SG4 gives RhZn7 (space group Fm-3m) (remark: doubtful) an electronic density of states near the Fermi level (within about 0.2 eV) of 0.323 states/eV per atom.
OFR2 predicts that Sb1 Sc4 Te4 (space group C2/m) (+2% uniaxial strain along [001]) has an electronic density of states near the Fermi level (within about 0.2 eV) of 0.345 states/eV per atom.